| compound | space group | case | functional | remark | result |
|---|---|---|---|---|---|
| subsurface interstitial P under the Si-terminated NbSi2(10-12) surface | - | 1.0 P atoms/nm², most stable site up to 2.15 Å deep | rev-vdW-DF2 | a host atom moved far off its site; metastable, as a structure with a displaced host atom lies over 1 eV lower | h_P above the clean-surface top atomic plane -1.63 Å; shortest d(P–Si) 2.31 Å; shortest d(P–Nb) 2.37 Å; net Bader charge of P -1.18 e |
| SiH2(NHtBu)2 adsorbed on a free monolayer of WS2 | - | non-dissociative adsorption, θ = 0.72 nm⁻² | rev-vdW-DF2//r²SCAN+rVV10 | not checked against measurements | adsorption energy, negative when adsorption is favourable -0.63 eV |
| elementary step SiH3N(CH3)2* → SiH2N(CH3)2* + H* on the Co/Si-terminated CoSi(100) surface precovered by 3.2 Me-amd nm⁻² | - | 1.56 nm² cell, Me-amd: N,N'-dimethylacetamidinate | RPBE//rev-vdW-DF2 | the layer has a lower arrangement that the search missed; any barrier to entering the layer is left out | transition-state energy relative to the gas-phase reactant 1.58 eV |
| Si(110), with one H on each top Si atom | - | etch step (*Si)(*SiH)2Si• + HBr(g) → (*Si)(*SiH)2SiBr + H(g) (the dangling bond taking Br from HBr), 1.25 nm² cell | HSE06-D3(BJ)//r²SCAN+rVV10 with a CCSD(T) cluster correction | not checked against measurements | initial-state adsorption energy Ead (negative for binding) -0.13 eV; energy of the separated products relative to the separated reactants 0.23 eV; ΔE_rxn from isolated reactants to adsorbed products (before desorption) 0.23 eV; E_des of the gaseous product 0.00 eV |
| Si–O bond cleavage in Si(OH)3-OSn(OH)3 (tin silicate cluster model) by HF in aqueous solution | - | 3 additional explicit water molecules, 1 M etchant, associative mechanism | LC-ωPBE-D3(BJ)/SMD//B3LYP-D4 | this method missed its lab check; the change with temperature is unreliable; the metal has fewer neighbors than in many solids, so may react far more easily than its film; the metal may hold too few waters; forms with a further bridge, which can be much lower, were left out | log10(k_Eyring/s⁻¹) per bond at 80 °C with 1 mol/L etchant 5.8 |
| gallium(III) phosphide | - | P monovacancy next to Mg at the Ga position (V_P–Mg_Ga), ground-state configuration in each charge state | r2SCAN meta-GGA | not checked against measurements | (-1/0) charge transition level above the VBM 1.12 eV; linear pressure coefficient of ε(0/-1) − E_VBM -31 meV/GPa; pressure dependence of the (0/-1) level depth below EC, d(EC − ET)/dP 12 meV/GPa |
| Ir(110)/ZrO2(100)/Ir(110) heterostructure in short circuit with ZrO2 in the P42/nmc phase | - | 8 cation planes thick, clamped to the polar phase's lattice, pseudocubic indices, fourfold axis in the plane along the polar phase's long axis, fcc Ir strained to fit the film, abrupt single-domain model, at the narrower of its two interfaces | r²SCAN+rVV10 | not checked against measurements; the film reconstructed here | density of atomic contacts across the interface between film-side O and electrode-side Ir 7.5 per nm²; minimum distance between O in the film and Ir in the electrode 1.99 Å; mean contact distance d(O_film–Ir_electrode) 2.02 Å; density of atomic contacts across the interface between film-side Zr and electrode-side Ir 18.8 per nm²; minimum distance between Zr in the film and Ir in the electrode 2.86 Å; mean contact distance d(Zr_film–Ir_electrode) 3.24 Å |
| CH3OH* dissociation into CH3* and OH* on Mo(110) with 3.6 preadsorbed PF3 per nm² | - | slab cell with a surface area of 1.12 nm² | r²SCAN+rVV10//rev-vdW-DF2 | the same calculation in rev-vdW-DF2 missed its lab check on clean surfaces' barriers; any barrier to entering the layer is left out | transition-state energy relative to the gas-phase reactant -0.16 eV |
| V_As+2F defect near the interface of Al2O3 on GaAs(001) with an As-terminated surface | - | interface 1 (Al2O3 on the upper As-terminated GaAs(001) face), 0.7 Å into the GaAs | HSE06 hybrid DFT | one site in one model; a metastable level; includes a wider rearrangement of the stack; the defect moves or rebonds away from this site; this method missed its lab check | Fermi level position above the GaAs VBM where the stable charge state changes between +1 and 0 1.19 eV |
| bare RuAl(110) surface | - | ordered monolayer of the carboxylic acid C12H25NO2 (R-COOH → RCOO* + ½ H2, R = 11-aminoundecyl), Γ = 3.99 molecules nm⁻², 1/cell | r²SCAN+rVV10 on rev-vdW-DF2 geometries | not checked against measurements; r2SCAN+rVV10's magnetism here may be an artefact | ΔE_rxn per molecule (vs uncoated surface + gas, negative if favourable) -2.35 eV; Φ_bare 4.80 eV |
| OH-containing amorphous SiO2 (OH/Si molar ratio 1/6, cell composition Si36O75H6) | - | one Cl2 molecule, at one cell's bottleneck, in a ring of 11 Si and 11 O atoms, centred 2.07 Å from the nearest atom of the undisturbed glass, closest contact Cl to O 2.68 Å | r²SCAN+rVV10 | not checked against measurements; the glass is a bond-switching model; counted from a lower form of the glass; a lower path may be missing | energy barrier for permeation from the gas phase to the highest saddle point on the most favourable path through the glass 1.96 eV; migration energy Em (deepest site to the peak of the lowest-barrier path across the glass) 2.32 eV; zero-point contribution to the permeation barrier 0.04 eV |
| tungsten carbide | P-6m2 | Cd in solid solution, rich limits from the elemental reference phases or the onset of spontaneous vacancy formation, neglecting secondary compound phases | r2SCAN meta-GGA | this method missed its lab check | equilibrium activation energy Q for diffusion via W vacancies in the W-rich limit, measured from its lowest-energy site 9.80 eV; activation energy for W-vacancy-mediated diffusion at equilibrium under C-rich conditions, referenced to the most stable site 9.34 eV |
| copper dialuminide | I4/mcm | vacancy-assisted Nb migration, substituting for Al, as a complex with a vacant Al site | PBEsol on r²SCAN geometries | not checked against measurements; activation energies built on it missed their lab check | migration barrier within the (110) plane 1.62 eV; upper bound on the migration barrier for three-dimensional diffusion 3.14 eV; peak energy of the highest impurity–vacancy exchange step, measured from the most strongly bound impurity–vacancy pair 1.55 eV |
| pristine (10-10) facet of β-phase Si3N4 | - | C atom (in C2H3O2; bonded to 3 H and C) of reacted acetic acid (split into C2H3O2 (on Si) and H (on N)), surface coverage 0.76 nm⁻² | HSE06 ΔSCF on r²SCAN+rVV10 geometries | its lab check passed, but had no case like this; other products may be lower; less sure, as electrons probably drifted into a level that the hole pulls down | BE(C 1s) relative to E_vac of the surface prior to adsorption (single-line experimental calibration) 292.73 eV |
| a-InGaZnO (In:Ga:Zn = 2:1:3) | - | In atom (with a share of the trapped electrons; neighbours O at 2.17, 2.24, 2.27, 2.28 and 2.42 Å; nearest metal Zn at 2.87 Å; 4.22 Å from the defect) at interstitial H (charge -1; as a hydroxyl; nearest metals Zn at 2.3 Å, Zn at 2.4 Å, Ga at 2.7 Å, Zn at 2.9 Å and Ga at 3.0 Å) | r²SCAN ΔSCF | not checked against measurements; a learned potential made the glass; it may ionize in a larger cell; metals trap two of the electrons, and in HSE06 such forms are almost never as stable as charge +1; without the cell's charged background, about 0.2 eV higher per unit of positive charge | In 3d core-level binding energy shift relative to the In average in the defect-free film -0.66 eV |
| gas-phase oxidative-addition pathway from Pt(CH2CHCH2)2 + GeH4 to PtH(CH2CHCH2)2(GeH3) | - | - | transition-state theory with Eckart tunneling on ωB97M-V//ωB97X-D3(BJ) | this method missed its lab check on rates; may be far slower at low pressure | log10 of the fraction of collisions leading to reaction at 100 °C (high-pressure limit) -8.5; log10 of the fraction of collisions leading to reaction at 200 °C (high-pressure limit) -7.5; log10 of the fraction of collisions leading to reaction at 300 °C (high-pressure limit) -6.8; log10 of the fraction of collisions leading to reaction at 400 °C (high-pressure limit) -6.3 |
| wurtzite AlN | P63mc | Os on Al's site, charge -2, spin 3/2, about C3v symmetry, nucleus: Os with 4 N at 2.10 to 2.21 Å, part of the defect and with the most spin | HSE06 hybrid DFT | transition-metal guests' couplings missed their lab check; much of the isotropic part may be the PAW potential's error; the PAW potential made test molecules' isotropic parts too large; the orbital term is left out, and may be large; the isotropic part lacks core polarization; in a test radical the isotropic part was over 25% off the all-electron value | isotropic hyperfine parameter a of ¹⁸⁹Os -15.9 MHz |
| model 3 of the SiO2/Si(001) interface | - | Si dangling bond (backed by three Si, a centre of the Pb family) near the interface, 0.9 Å into the Si from interface 1, total charge 0, reaction: Si-H + H′2 → Si-H′ + HH′ | HISS | one path at one site in one model; the same calculation in HSE06 missed its lab check | initial-state energy EIS referenced to the isolated neutral passivated dangling bond and H2(g) 0.11 eV; ETS − [E(neutral passivated site) + E(H2, gas)] 2.89 eV; final-state energy relative to the isolated neutral passivated site and gas-phase H2 0.23 eV |
| product complex of the gas-phase ligand exchange Sb(N(CH3)2)3 + AlCl3 → Sb(N(CH3)2)2Cl + Al(N(CH3)2)Cl2 | - | 2S+1 = 1 | ωB97M-V//ωB97X-D3(BJ) | not checked against measurements | relative enthalpy ΔH at 298 K (isolated reactants taken as zero) -202.5 kJ/mol |
| an adlayer of dmap on Al/Cu-terminated η2-CuAl(001) (axes b < c < a) | - | 1.23 nm² cell, dmap: 1-dimethylamino-2-propoxide | rev-vdW-DF2 | not checked against measurements; may be far too high, as forms that rebuild the surface were set aside | average formation energy per adsorbate at a coverage of 4.1 nm⁻², relative to gas-phase CH4, H2O, NH3 and H2 3.19 eV |
| A-type lanthanum(III) oxide | - | Y at the La position next to Si at the La position (Y_La–Si_La), charge +1, atom: Si with 4 O at 1.64 to 1.68 Å, part of the defect | r2SCAN meta-GGA | - | net Bader charge on Si in the ground state 3.15 e |
| β-gallia | C2/m | Zn at the Ga position (Zn_Ga), on Ga bonded to 4 O at 1.84 Å on average, magnetization 1 μB per cell at charge 0 and 0 μB per cell at charge -1, not the lowest-energy form at charge -1 | HSE06 hybrid DFT | the carrier changes its orbital on the way; such barriers missed their lab check, and real ones can be far lower | height of the crossing point above the initial-state minimum in the configuration coordinate diagram, electron capture at q = 0 0.64 eV; Marcus barrier for electron capture in charge state 0 1.03 eV |
| HfZrO4 | Pc | Al on Hf's site next to F on O's site, polar orthorhombic phase, Hf and Zr in alternate (001) planes, charge -1, spin 1/2, on the O site with 2 Hf and 1 Zr at a mean 2.11 Å, about C1 symmetry, nucleus: Hf with 7 O at 2.06 to 2.33 Å, 3.26 Å from the atom with the most spin | HSE06 hybrid DFT | - | net unpaired spin inside the atomic Voronoi polyhedron 0.075 electrons; p-projected spin magnetization within the atom's PAW sphere 0.001 electrons; integrated d spin density inside the atomic PAW sphere 0.063 electrons |
| a shorted capacitor of wurtzite Al0.67Sc0.33N (0001) between Pt(111) electrodes | - | 8 cation planes thick, ordered alloy with zigzag chains of the rarer cation, fcc Pt strained to fit the film, abrupt single-domain model, with Sc in place of all the outermost cations at its top interface, at the top electrode | LDA on r²SCAN+rVV10 geometries | the same calculation in r2SCAN+rVV10 missed its lab check; a band edge may be pinned at the Fermi level; includes any change in the interface's bonding | change in electron Schottky barrier height on polarization reversal (P away from minus toward the electrode) -0.68 eV |
| O vacancy next to 2 substitutional Al on 2 Hf sites near the amorphous SiO2/monoclinic HfO2(001) interface | - | defect depth 0.2 Å from interface 1, host m-HfO2 | HISS | one site in one model; shallow levels aren't counted; a nearby site is lower; a lower state of another sort isn't counted; includes a wider rearrangement of the stack; its depth differs with its charge | stable charge state with the Fermi level at the VBM of monoclinic HfO2 2 e; stable charge state at EF = E_CBM of monoclinic HfO2 -2 e |
| monoclinic HfO2 | P21/c | Na on Hf's site, charge -3, C1 symmetry | PBEsol at r²SCAN's lattice | - | ⟨d(Na–O)⟩ over 3 O neighbors of the defect Na 2.222 Å |
| α-cristobalite SiO2(101) slab bearing 4.9 single silanols (≡Si-OH) per square nanometer of surface | - | band of the Si-O stretch of OH bonded to Si (mixed with the motion of the slab's own bonds; bend of OH bonded to Si; the higher in wavenumber of 2 such; 6 modes per cell) at the reacting site after the step Zr-O-H* + HfCl4 → Zr-O-HfCl3* + HCl (earlier: ZrCl4 binds at O-H and loses Cl as HCl, then H2O replaces the grafted group's Cl with OH, releasing HCl (three times)), 1.6 nm² per periodic cell | rev-vdW-DF2 | not checked against measurements; the product may have lower forms | infrared intensity I⊥ (per cell, field perpendicular to the surface plane) 44 km/mol |
| a single Bi adatom on Ag(100) | - | - | r²SCAN+rVV10 | - | adatom–surface-atom exchange energy 0.442 eV |
| metathesis reaction Al(C2H5)F2 + Zn(C2H5)2 → Al(C2H5)2F + Zn(C2H5)F in the gas phase | - | - | r²SCAN-D4//ωB97X-D3(BJ) | not checked against measurements | 298 K reaction enthalpy 74.9 kJ/mol |
| tetragonal (P42/nmc) Hf0.5Zr0.5O2 with Sc on 3.12% of the cation sites and F on 1.56% of the anion sites | - | stress-free, one quasi-random Zr16Hf15ScO63F cell | r²SCAN+rVV10 | - | ECN of O 3.3; mean O bond length 2.146 Å; ECN of F 2.9; mean F bond length 2.216 Å |
| SiCl4 adsorbed on Si-terminated Mo3Si(110) precovered with 4.4 Cl per nm² | - | 1.35 nm² cell | rev-vdW-DF2 | this method missed its lab check on clean surfaces; it binds differently on the clean surface | adsorption energy penalty vs. the clean surface (positive = weaker binding) -0.08 eV |
| amorphous Ga-Zn oxide (Ga:Zn = 1:2) | - | Zn atom (neighbours O at 1.93, 1.95 and 2.02 Å; H at 1.66 Å; nearest metal Zn at 2.92 Å; 1.66 Å from the defect) at an O vacancy holding one H (charge -1; as H on metal; the missing O was bonded to 1 Ga and 2 Zn; nearest metals Zn at 1.4 Å, Ga at 1.6 Å, Zn at 2.3 Å, Zn at 3.2 Å and Zn at 3.3 Å) | r2SCAN meta-GGA | such values missed their lab check; a learned potential made the glass; metals trap two of the electrons, and in HSE06 such forms are almost never as stable as charge +1 | ⁶⁷Zn quadrupole coupling C_Q (eQV_zz/h) -7.1 MHz; η (EFG) 0.82 |